Q: What does DD-PBE0 on HSE06 geometries give for Mg on Hf's site next to a vacancy of O in monoclinic HfO2 in P21/c (charge +1, spin 1/2, on the O site with 3 Hf at a mean 2.08 Å, about C1 symmetry) (remark: this charge is never the stable one)?
A: The net spin on all the Hf atoms is -0.02 electrons, the net spin on all the Mg atoms is 0.00 electrons and the net spin on all the O atoms is 1.02 electrons.